Calculated properties

Crystal  Case  Theory  Remark  Result
reaction Rh(Me-amd)(CO)2* → Rh(CH3NC(CH3)NCH2)(CO)2* + H* on Rh(111) precovered with 10.2 H per nm²  1.57 nm² cell, Me-amd: N,N'-dimethylacetamidinate  harmonic transition-state theory on rev-vdW-DF2  this method missed its lab check on clean surfaces' barriers; may be too fast, as any rise to the separated fragments isn't counted  log10(reaction probability per collision from the gas) at 300 °C, site blocking by the layer ignored 0.0
reaction ScCp3* → ScCp2* + (Cp)* on Al/Sc-terminated Al3Sc(111) precovered with 10.3 Sc per nm²  surface cell area 2.03 nm²  harmonic transition-state theory on optB88-vdW//rev-vdW-DF2  the same calculation in rev-vdW-DF2 missed its lab check on clean surfaces' barriers; the program warned about an electronic state; only an estimate, as no saddle converged; may be too fast, as any rise to the separated fragments isn't counted  log10 of the probability of reaction per surface impingement from the gas at 300 °C 0.0
splitting of surface-bound SiH<sub>3</sub>Cl into adsorbed SiH<sub>2</sub>Cl and one hydrogen adatom on the silicon-terminated (10-12) face of TaSi<sub>2</sub> precovered with 15.7 fluorine atoms per square nanometer  surface cell area 1.53 nm²  harmonic transition-state theory on RPBE//rev-vdW-DF2  the layer has a lower arrangement that the search missed; the surface itself rearranges; counts from the reactant's rearranged layer; the top may be too high, as its layer is in a higher form than the reactant's; the search may have missed a lower arrangement of the layer; may include a further rebuilding of the surface; the saddle is mainly another motion than the bond's breaking  log10(reaction probability per collision from the gas) at 300 °C, site blocking by the layer ignored -18.2
reaction Ti(N(CH3)2)2Cl2* → Ti(N(CH3)2)2Cl* + Cl* on Si-terminated C54-TiSi2(111) precovered with 5.1 I per nm²  surface cell area 1.36 nm²  harmonic transition-state theory on r2SCAN+rVV10//rev-vdW-DF2  the same calculation in rev-vdW-DF2 missed its lab check on clean surfaces' barriers; the barrier may be too high, as the path starts above the reactants' lowest state; the layer rearranges into a higher form than its reference, and a lower one may exist; any barrier to entering the layer is left out; may be too fast, as any rise to the separated fragments isn't counted  log10(reaction probability per collision from the gas) at 300 °C, site blocking by the layer ignored -3.8
elementary step CH<sub>3</sub>CH<sub>2</sub>I* ⟶ C<sub>2</sub>H<sub>5</sub>* + I* on a Ru(0001) surface precovered with 2,3-dimethylbutadiene at 1.3 nm⁻²  1.59 nm² cell, dmbd: 2,3-dimethylbutadiene  harmonic transition-state theory on optB88-vdW//rev-vdW-DF2  the same calculation in rev-vdW-DF2 missed its lab check on clean surfaces' barriers; any barrier to entering the layer is left out; further bonds break past the saddle  log10(reaction probability per collision from the gas) at 300 °C, site blocking by the layer ignored 0.0
SiHCl<sub>3</sub>(ad) → SiCl<sub>3</sub>(ad) + H(ad) on RuSi(110) (CsCl prototype, Ru/Si-terminated) with TMM precoverage 2.1 nm⁻²  0.97 nm² cell, tmm: trimethylenemethane  harmonic transition-state theory on r2SCAN+rVV10//rev-vdW-DF2  the same calculation in rev-vdW-DF2 missed its lab check on clean surfaces' barriers; a lower path may have been missed; any barrier to entering the layer is left out; may be too fast, as any rise to the separated fragments isn't counted  log10(reaction probability per collision from the gas) at 300 °C, site blocking by the layer ignored -0.4
splitting of adsorbed WOCl<sub>4</sub> into adsorbed WOCl<sub>3</sub> and one Cl adatom on the Si-terminated (112) face of tetragonal WSi<sub>2</sub> precovered with chlorine at an areal density of 6.4 atoms/nm²  surface cell area 1.24 nm²  harmonic transition-state theory on optB88-vdW//rev-vdW-DF2  the same calculation in rev-vdW-DF2 missed its lab check on clean surfaces' barriers; the layer has a lower arrangement that the search missed; the surface itself rearranges; may include a further rebuilding of the surface; any barrier to entering the layer is left out; only an estimate, as no saddle converged; may be too fast, as any rise to the separated fragments isn't counted  log10(reaction probability per collision from the gas) at 300 °C, site blocking by the layer ignored -4.5
dissociation of adsorbed PtCl2(CO)2 into adsorbed PtCl(CO)2 and adsorbed Cl on the Si-terminated (011) surface of PtSi (b < a < c setting) precovered with 17.7 Pt per nm²  supercell area of 1.58 nm²  harmonic transition-state theory on optB88-vdW//rev-vdW-DF2  the same calculation in rev-vdW-DF2 missed its lab check on clean surfaces' barriers; the surface itself rearranges; may be too fast, as any rise to the separated fragments isn't counted  log10 of the probability of reaction per surface impingement from the gas at 300 °C 0.0